Computed values

amorphous SiO₂ surface carrying 4.1 × 10¹⁴ OH/cm², band of the symmetric Si-Cl stretch of Cl bonded to Si (mixed with the skeletal bend at Si bonded to C, two Cl and O; one mode per cell) at the reacting site after the step O-H* + Si(nPr)Cl3 → O-Si(nPr)Cl2* + HCl, 1.5 nm² cell; rev-vdW-DF2 (remark: not checked against measurements; one small patch, and a learned potential made the glass; the product may have lower forms; less sure, as it couples to atoms that were held); IR intensity per cell with the field normal to the surface: 3.0 km/mol
a-In–Ga–Zn–O with cation ratio In:Ga:Zn = 4:1:1, In atom (neighbours O at 2.05, 2.15, 2.17 and 2.30 Å; H at 1.86 Å; nearest metal Zn at 3.42 Å; 1.86 Å from the defect) at an O vacancy holding one H (charge +1; as H on metal; the missing O was bonded to 2 In and 1 Ga; nearest metals In at 2.0 Å, In at 2.2 Å, Ga at 2.9 Å, In at 3.3 Å and In at 3.9 Å); r2SCAN ΔSCF (remark: not checked against measurements; a learned potential made the glass; includes a lasting rearrangement of the glass; without the cell's charged background, about 0.2 eV higher per unit of positive charge); In 3d chemical shift in binding energy, referenced to the average of all In sites in the defect-free film: -0.06 eV
diamond cubic Si in Fd-3m, C on Si's site next to Zn on Si's site, charge 0, spin 1, about C3v symmetry, nucleus: Si with 4 Si at 2.36 to 2.37 Å, 3.85 Å from the atom with the most spin, mean of 3 alike; HSE06; atomic spin population (Voronoi partitioning): 0.021 electrons; s-projected spin magnetization within the atom's PAW sphere: 0.001 electrons; p contribution to the site's PAW-sphere spin magnetisation: 0.010 electrons
PdSi in Pnma, [001](010) slip, between atomic planes 1.72 Å apart, axes b < a < c; LDA on r2SCAN geometries (remark: not checked against measurements); unstable stacking-fault energy, relaxed only along the normal: 1406 mJ/m²
C2H6 adsorbed on amorphous HfO2 with 6.7 OH per nm², coverage 0.84 per nm², intact; r2SCAN+rVV10 (remark: one small patch, and a learned potential made the glass); deformation energy of the substrate: 0.00 eV; molecular deformation energy on adsorption: 0.00 eV; interaction energy of the deformed adsorbate and surface: -0.46 eV; non-local dispersion part of the adsorption energy: -0.27 eV
amorphous InGaZnO4 (cooled at 3 K/ps), O atom (bonded to 1 In, 1 Ga and 1 Zn; 3.15 Å from the defect) at interstitial H (charge -1; as H on metal; nearest metals Zn at 1.7 Å, Ga at 1.8 Å, Ga at 3.0 Å, Zn at 3.3 Å and Ga at 3.3 Å); r2SCAN (remark: such values missed their lab check; a learned potential made the glass; usually not the lowest form at this charge; includes a lasting rearrangement of the glass); oxygen-17 quadrupolar coupling C_Q: 5.19 MHz; ηQ: 0.38
gas-phase reaction Si(CH3)3(N(CH3)2) + Si(CH3)(OSiH3)3 → Si(CH3)4 + Si(OSiH3)3(N(CH3)2), second reactant: a molecular model of a methyl; surface modeled: a low-k organosilicate; transition-state theory with Eckart tunneling on ωB97M-V//ωB97X-D3(BJ) (remark: not checked against measurements); log10 of the per-collision reaction probability at 100 °C in the high-pressure limit: -39.9; log10 of the per-collision reaction probability at 200 °C in the high-pressure limit: -33.4; log10 of the per-collision reaction probability at 300 °C in the high-pressure limit: -29.1; log10 of the per-collision reaction probability at 400 °C in the high-pressure limit: -26.0
zinc-blende Si₀.₅Ge₀.₅, Bᵢ center, an ordered alloy, net spin 0 μB at charge +1 and 1 μB at charge 0, in a metastable form at charge +1; DD-r2SCAN (remark: one charge is never the lowest (negative U)); ε(1+/0) − Ev: 0.55 eV; Ec − ε(1+/0): 0.55 eV